First-principles data

LC-ωPBE-D3(BJ)/SMD//B3LYP-D4 with no outer waters predicts that the complexation equilibrium [Ce(C2H4NO2)(H2O)7]²⁺ + C2H4NO2⁻ ⇌ [Ce(C2H4NO2)2(H2O)5]⁺ + 2 H2O in water (ligand, in any protonation state: glycinate) (remark: the same calculation in ωB97M-V/SMD missed its lab check; the method's mean absolute error on like measurements is 8.8 log units) has a log10 of the binding constant at 25 °C of 9.9.
transition-state theory on HSE06-D3(BJ)//r2SCAN+rVV10 predicts that the reaction C6H12BO3* + H* → C6H13BO3 at a full inhibitor layer of pinacolborane (bound by HBpin + H* → BC6H12O2* + H2; 3.3 per nm²) on a-HfO2 (6.7 OH/nm²) (1.19 nm² cell) (remark: r2SCAN+rVV10 missed its lab check on layers' densities and losses; one patch of a glass that a learned potential made; the loss may only thin the layer) has a log10 of the net rate per site in s⁻¹, ignoring competing reactions (150 °C) of -6.5, a log10 of the net rate per site in s⁻¹, ignoring competing reactions (250 °C) of -1.7, a log10 of the net rate per site in s⁻¹, ignoring competing reactions (350 °C) of 1.4 and a log10 of the net rate per site in s⁻¹, ignoring competing reactions (450 °C) of 3.7.
r2SCAN meta-GGA predicts that the recoil ejection of H from the surface of α-cristobalite SiO2(101) with 2.4 OSiMe3 and 2.4 OH per nm² (kick along the outward normal to the H atom, which has 1 H-C bond to the surface and is outermost, 1.63 nm² cell at 0 K) (remark: not checked against measurements) has a frozen-atom removal energy (to take neutral H far away with every atom frozen) of 4.79 eV.
rev-vdW-DF2 gives Cu_4 cluster on β-Si3N4(10-10) with 4.5 NH2 and 4.5 NH groups per nm² (lowest form found, unreacted with the surface) (remark: the same calculation in r2SCAN+rVV10 missed its lab check; may include a change of the surface itself) a binding energy per atom against isolated adatoms (positive if bound) of 1.21 eV, an energy to detach one atom as an isolated adatom of 1.81 eV, an energy per atom relative to the bulk metal of 1.36 eV, a binding energy per atom against free atoms (positive if bound) of 2.23 eV and an energy to split into adsorbed clusters of 2 and 2 atoms of 0.84 eV.
rev-vdW-DF2 gives Ir(C2H4)2(acac) adsorbed on the Ir(111) surface (acac: acetylacetonate) (remark: this method missed its lab check) an adsorption energy (negative if bound) of -2.49 eV and a formation energy (against Ir(s), CH4(g), H2O(g) and H2(g)) of 8.03 eV.
r2SCAN-D4//ωB97X-D3(BJ) predicts that gaseous InMe(acac) (name: (acetylacetonato)(methyl)indium) (remark: not checked against measurements) has a vertical ionization energy of 6.88 eV, an adiabatic ionization energy of 5.86 eV, a vertical electron affinity of 0.84 eV, an adiabatic electron affinity of 1.43 eV and an anion vertical detachment energy of 2.01 eV.
HSE06 on r2SCAN geometries gives an In atom (bonded to 4 O and 1 H; to 5 O without the defect; 2.07 Å from the defect) at an O vacancy holding two H (charge +2; as one H on metal and a hydroxyl; the missing O was bonded to 1 In, 1 Ga and 1 Zn; nearest metals Ga at 1.8 Å, In at 2.1 Å, Zn at 2.6 Å, Ga at 3.1 Å and Zn at 3.8 Å) in low-density a-InGaZnO4 (ρ = 4.75 g/cm³) (remark: such values missed their lab check, which had only other elements; a learned potential made the glass) a quadrupole coupling C_Q of ¹¹⁵In of 191 MHz.
rev-vdW-DF2 predicts that an ordered monolayer of the thiol C10H5F17S (R-SH → RS* + ½ H2, R = 1H,1H,2H,2H-perfluorodecyl) on bare Ag(111) (3.47 molecules per nm², 1 per cell) (remark: not checked against measurements; without the metal adatoms that real thiolates bind) has a reaction energy per molecule (from the uncoated surface and the gas, negative if favourable) of -1.37 eV and a reaction energy per area (from the uncoated surface and the gas, negative if favourable) of -4.8 eV/nm².
LAK on r2SCAN geometries predicts that an H atom (of a hydroxyl; nearest O at 0.974 and 2.20 Å; its O has Ga at 2.01 Å (which has 5 O), Ga at 2.07 Å (5 O)) at interstitial H (charge +1; as a hydroxyl; nearest metals Ga at 2.5 Å, Ga at 2.6 Å, Ga at 2.6 Å, Ga at 3.2 Å and Ga at 3.3 Å) in amorphous form of Ga2O3 (remark: such values missed their lab check, which had only other elements; a learned potential made the glass) has a quadrupole coupling C_Q of ²H of 0.275 MHz and a field-gradient asymmetry η of 0.02.
B2GP-PLYP-D3(BJ)//ωB97X-D3(BJ) gives the gas-phase ion-pair formation e⁻ + TeCl(NHMe) → Te(NHMe)⁺ + Cl⁻ + e⁻ (remark: not checked against measurements; a ground state's spin is unsure) a thermochemical threshold energy at 0 K of 6.90 eV.
r2SCAN meta-GGA gives CoSi2 (Fm-3m, No. 225) (fluorite-type structure, in biaxial tension in (111), equal strains in the plane, free along its normal) (remark: past the first instability in r2SCAN) a stiffness of the softest long-wavelength acoustic wave (at 6% biaxial strain) of 7.7 GPa, a stiffness of the softest long-wavelength acoustic wave (at 10% biaxial strain) of -32.6 GPa and a stiffness of the softest long-wavelength acoustic wave (at 16% biaxial strain) of -148.9 GPa.
CCSD(T)//ωB97X-D3(BJ) gives gaseous HfCl3(OMe) (name: trichloro(methoxo)hafnium) (remark: not checked against measurements) a vertical ionization energy of 11.49 eV, an adiabatic ionization energy of 10.81 eV, an adiabatic electron affinity of 0.60 eV and an anion vertical detachment energy of 2.03 eV.
B2GP-PLYP-D3(BJ)//ωB97X-D3(BJ) gives the loss of Cl⁻ from SiCl(NH3) on gas-phase electron attachment to leave neutral Si(NH3) (remark: not checked against measurements) a thermochemical threshold energy at 0 K of 0.75 eV.
r2SCAN + T-matrix and Boltzmann transport predicts that interstitial Si in cubic BAs (F-43m, No. 216) (charge +2, no free-carrier scattering, 1e20 defects/cm³) (remark: this method missed its lab check on dopants that give free carriers) has a lattice thermal conductivity at 300 K (with only the defect's force-constant change, as if it had no mass) of 141 W/(m K).
ωB97X-D3(BJ) gives gaseous TiF3Cl⁻ (doublet, anion of: chlorotrifluorotitanium) a largest F-Ti-F angle of 123 degrees.
DD-PBE0 gives the N dopant at the O site of amorphous In-Zn-O with cation ratio In:Zn = 1:2 (at an O site originally bonded to In at 2.11 Å, In at 2.13 Å, In at 2.26 Å, In at 2.32 Å) (remark: a learned potential made the glass; not checked against measurements, and a related check on crystals missed; one site in one model) a reaction energy of filling the O vacancy (negative if favourable) (from ½N2, charge 0 when empty and -1 when filled, Fermi level at the conduction band minimum) of 0.47 eV and a reaction energy of filling the O vacancy (negative if favourable) (from ½N2, charge +2 when empty and -1 when filled, Fermi level at the conduction band minimum) of -0.48 eV.